Computed values

Q: What does GFN1-xTB (tight binding) give for Al2Ga2NAs3 (C2)?
A: The mixing energy relative to Ga4NAs3 and Al4NAs3 in the I-42m structure is -40.55 meV atom⁻¹.